Calculated properties

We ran r²SCAN on an O atom (bonded to 1 In and 2 Zn; to 2 In and 2 Zn without the defect; 1.78 Å from the defect) at an O vacancy holding two H (charge +2; as one H on metal and a hydroxyl; the missing O was bonded to 2 In and 1 Zn; nearest metals Zn at 1.9 Å, In at 2.0 Å, In at 2.0 Å, In at 3.2 Å and Zn at 3.9 Å) in amorphous In-Zn oxide (In:Zn = 1:2) (remark: such values missed their lab check; a learned potential made the glass) and found that its quadrupole coupling C_Q of ¹⁷O is 4.54 MHz and its field-gradient asymmetry η is 0.61.

When an O atom (bonded to 2 Ga and 1 Zn at 1.81 to 2.06 Å) in a-Ga-Zn-O (cation ratio Ga:Zn = 1:1) (quenched structure 3, no defects) is calculated with LAK on r2SCAN geometries (remark: such values missed their lab check; a learned potential made the glass), the quadrupole coupling C_Q of ¹⁷O is 4.25 MHz.

When an O atom (bonded to 2 In and 2 Zn; 2.71 Å from the defect) at interstitial H (charge -1; as H on metal; nearest metals Zn at 1.7 Å, Zn at 1.8 Å, Zn at 1.9 Å, Zn at 2.4 Å and Ga at 3.1 Å) in amorphous In-Ga-Zn oxide (In:Ga:Zn = 1:3:6) is calculated with r²SCAN (remark: such values missed their lab check; a learned potential made the glass; usually not the lowest form at this charge; includes a lasting rearrangement of the glass), the quadrupole coupling C_Q of ¹⁷O is -3.12 MHz and the field-gradient asymmetry η is 0.56.

We ran HSE06 on r2SCAN geometries on an O atom (bonded to 1 In and 2 Ga; 3.23 Å from the defect) at interstitial H (charge -1; as a hydroxyl; nearest metals In at 2.4 Å, Ga at 2.5 Å, Ga at 2.7 Å, In at 2.8 Å and In at 2.8 Å) in a-In–Ga–Zn–O with cation ratio In:Ga:Zn = 1:4:1 (remark: such values missed their lab check; a learned potential made the glass; metals trap two of the electrons, and in HSE06 such forms are almost never as stable as charge +1; includes a lasting rearrangement of the glass) and found that its quadrupole coupling C_Q of ¹⁷O is 6.93 MHz.

We ran LAK on r2SCAN geometries on an O atom (bonded to 1 In, 1 Ga and 1 Zn at 1.82 to 2.06 Å) in a-In–Ga–Zn–O with cation ratio In:Ga:Zn = 3:2:1 (quenched structure 7, no defects) (remark: such values missed their lab check; a learned potential made the glass) and found that its quadrupole coupling C_Q of ¹⁷O is 3.42 MHz.

We ran r²SCAN on an O atom (bonded to 3 In; 2.84 Å from the defect) at interstitial H (charge -1; as H on metal; nearest metals In at 1.8 Å, In at 1.9 Å, In at 2.9 Å, In at 3.2 Å and In at 3.3 Å) in a-In-Ga-O (cation ratio In:Ga = 3:1) (remark: such values missed their lab check; a learned potential made the glass; usually not the lowest form at this charge) and found that its quadrupole coupling C_Q of ¹⁷O is 6.62 MHz and its field-gradient asymmetry η is 0.35.

When an O atom (bonded to 3 In and 1 Ga; 2.98 Å from the defect) at an O vacancy holding two H (charge 0; as two H on metals; the missing O was bonded to 3 In; nearest metals In at 1.9 Å, In at 2.1 Å, In at 2.3 Å, In at 3.1 Å and Ga at 3.4 Å) in a-In–Ga–Zn–O with cation ratio In:Ga:Zn = 2:1:1 is calculated with HSE06 on r2SCAN geometries (remark: such values missed their lab check; a learned potential made the glass), the quadrupole coupling C_Q of ¹⁷O is 1.23 MHz.

We ran r²SCAN on an O atom (bonded to 2 In and 1 Ga; 3.97 Å from the defect) at an O vacancy holding one H (charge +1; as H on metal; the missing O was bonded to 4 In; nearest metals In at 2.1 Å, In at 2.1 Å, In at 2.4 Å, In at 2.5 Å and Ga at 3.4 Å) in a-In-Ga-O (cation ratio In:Ga = 2:1) (remark: such values missed their lab check; a learned potential made the glass) and found that its quadrupole coupling C_Q of ¹⁷O is 5.03 MHz and its field-gradient asymmetry η is 0.73.

When an O atom (neighbours Zn at 1.92 Å (which has 4 O), Zn at 1.94 Å (4 O), Zn at 1.98 Å (4 O); 2.41 Å from the defect) at interstitial H (charge -1; as H on metal; nearest metals Zn at 1.7 Å, Zn at 1.7 Å, Zn at 2.2 Å, Zn at 2.8 Å and Zn at 3.4 Å) in a-Ga-Zn-O (cation ratio Ga:Zn = 1:5) is calculated with HSE06 on r2SCAN geometries (remark: such values missed their lab check; a learned potential made the glass; usually not the lowest form at this charge), the quadrupole coupling C_Q of ¹⁷O is -3.14 MHz and the field-gradient asymmetry η is 0.39.

We ran r²SCAN on an O atom (bonded to 2 In and 2 Zn; 2.64 Å from the defect) at an O vacancy holding one H (charge +1; as H on metal; the missing O was bonded to 3 In; nearest metals In at 2.0 Å, In at 2.3 Å, In at 2.4 Å, In at 3.1 Å and In at 3.2 Å) in amorphous In-Zn oxide (In:Zn = 2:1) (remark: such values missed their lab check; a learned potential made the glass; the structure isn't a minimum in HSE06) and found that its quadrupole coupling C_Q of ¹⁷O is -2.48 MHz and its field-gradient asymmetry η is 0.48.

When an O atom (bonded to 1 Ga and 2 Zn; 2.84 Å from the defect) at interstitial H (charge -1; as H on metal; nearest metals Zn at 1.8 Å, In at 2.0 Å, Zn at 2.0 Å, Ga at 3.1 Å and Zn at 3.6 Å) in a-In–Ga–Zn–O with cation ratio In:Ga:Zn = 1:3:2 is calculated with HSE06 on r2SCAN geometries (remark: such values missed their lab check; a learned potential made the glass; usually not the lowest form at this charge; includes a lasting rearrangement of the glass), the quadrupole coupling C_Q of ¹⁷O is 4.91 MHz.

We ran r2SCAN with semicore states on an O atom (bonded to 3 In and 1 Zn at 1.99 to 2.31 Å) in a-In–Ga–Zn–O with cation ratio In:Ga:Zn = 2:1:2 (quenched structure 6, no defects) (remark: such values missed their lab check; a learned potential made the glass) and found that its quadrupole coupling C_Q of ¹⁷O is 1.76 MHz.

When an O atom (neighbours Ga at 1.89 Å (which has 4 O), Ga at 1.90 Å (4 O), Ga at 2.02 Å (5 O), Ga at 2.05 Å (5 O); 3.69 Å from the defect) at an O vacancy (charge +2; the missing O was bonded to 3 Ga; nearest metals Ga at 1.8 Å, Ga at 1.9 Å, Ga at 2.6 Å, Ga at 3.2 Å and Ga at 3.3 Å) in a-Ga-Zn-O (cation ratio Ga:Zn = 5:1) is calculated with LAK on r2SCAN geometries (remark: such values missed their lab check; a learned potential made the glass; includes a lasting rearrangement of the glass), the quadrupole coupling C_Q of ¹⁷O is -2.99 MHz and the field-gradient asymmetry η is 0.56.

When an O atom (bonded to 1 In and 2 Ga; 3.49 Å from the defect) at interstitial H (charge -1; as H on metal; nearest metals Ga at 1.6 Å, In at 1.9 Å, Ga at 2.9 Å, In at 3.3 Å and Ga at 3.4 Å) in amorphous In-Ga-Zn oxide (In:Ga:Zn = 2:3:1) is calculated with HSE06 on r2SCAN geometries (remark: such values missed their lab check; a learned potential made the glass; usually not the lowest form at this charge; includes a lasting rearrangement of the glass), the quadrupole coupling C_Q of ¹⁷O is 2.80 MHz.

We ran LAK on r2SCAN geometries on an O atom (bonded to 4 Zn; 2.97 Å from the defect) at an O vacancy holding one H (charge +1; as H on metal; the missing O was bonded to 4 Zn; nearest metals Zn at 1.9 Å, Zn at 2.0 Å, Zn at 2.1 Å, Zn at 2.7 Å and Zn at 3.4 Å) in a-In-Zn-O (cation ratio In:Zn = 1:3) (remark: such values missed their lab check; a learned potential made the glass) and found that its quadrupole coupling C_Q of ¹⁷O is -2.54 MHz.

We ran HSE06 on r2SCAN geometries on an O atom (bonded to 2 In and 1 Ga; 3.32 Å from the defect) at an O vacancy holding one H (charge +1; as H on metal; the missing O was bonded to 1 In and 2 Ga; nearest metals Ga at 1.6 Å, In at 2.1 Å, Ga at 2.1 Å, In at 3.5 Å and Ga at 3.7 Å) in a-In-Ga-O (cation ratio In:Ga = 1:1) (remark: such values missed their lab check; a learned potential made the glass) and found that its quadrupole coupling C_Q of ¹⁷O is 5.35 MHz.